Calculated properties

An ultrathin sheet of Ni$_{5}$SnSe$_{2}$ in No. 139 (2-layer) was studied in r²SCAN+rVV10, where its cleavage energy equals 0.50 J/m2.
A C$_{N}$ center (site 5 of 7) in Hf$_{3}$Zr$_{3}$TiN$_{7}$ in No. 107 (dopant: C, 14.3%) was studied in PBEsol+DMFT, where its largest lasting moment of a d shell in the paramagnet equals 0.143 μB and its largest instantaneous moment of a d shell equals 1.424 μB.
Within r²SCAN, a (010) slab of CaAuInGa in No. 36 (5.3-Å-thick slab) is found to have a work function of 3.24 eV.
HgPbTe$_{2}$ in No. 123 was studied in GGA-PBEsol (remark: doubtful), where its density of states within about 0.4 eV of the Fermi level equals 0.462 states/eV per atom.
Within r²SCAN, a (100) slab of ScRh$_{2}$Si$_{2}$ in No. 139 (3.9-Å-thick slab) is found to have a density of states within about 0.2 eV of the Fermi level of 0.681 states/eV per atom.
Zr4CuAs in P4/mcc was studied in N12 (remark: doubtful: it includes the strain energy of another functional's geometry), where its formation energy equals -0.53 eV/atom.
A (0001) slab of Rb$_{2}$KAs in No. 194 (10.7-Å-thick slab) was studied in HSE12s (remark: doubtful: it includes the strain energy of another functional's geometry), where its surface energy equals 0.16 J/m2.
Within HISS+SOC, a (110) slab of CsBr$_{2}$ in No. 139 (6.9-Å-thick slab) is found to have a computed band gap of 3.64 eV.
Within r²SCAN, a (10-11) slab of Sc$_{2}$Hf$_{2}$Zr in No. 166 (8.2-Å-thick slab) is found to have a mean distance to the nearest neighbour of 3.053 Å, a distance between the film's outermost nuclei of 7.314 Å and a shortest distance between two atoms of 3.001 Å.
An In$_{Si}$ center in scheelite-type ZrSiO$_{4}$ (1/10 substitution) was studied in r²SCAN+D3(BJ) (remark: doubtful: it includes the strain energy of another functional's geometry), where its substitution energy equals 6.65 eV.
A Mg$_{Pd}^{0}$ center in MgLaPdSi$_{2}$ in No. 119 (25-atom host supercell) was studied in HSE03, where its density of states within about 0.4 eV of the Fermi level equals 0.228 states/eV per atom.
Within r²SCAN, Ca$_{2}$IrPt$_{3}$Si$_{4}$ in No. 21 is found to have a density of states within about 0.4 eV of the Fermi level of 0.330 states/eV per atom.
Hf$_{6}$CuTe$_{2}$ in No. 189 was studied in MACE-MPA-0 (machine-learned potential), where its formation energy equals -0.33 eV/atom.
Within r²SCAN, a (11-20) slab of PtPd$_{5}$ in No. 187 (4.1-Å-thick slab) is found to have a density of states within about 0.2 eV of the Fermi level of 2.489 states/eV per atom.
The (100) surface of PbSn2Te3 in Immm (9.0 Å film) was studied in GGA-PBEsol, where its electron affinity equals 3.98 eV.
Within r²SCAN, Ta$_{2}$Ni$_{3}$ in No. 129 is found to have a density of states within about 0.2 eV of the Fermi level of 0.435 states/eV per atom.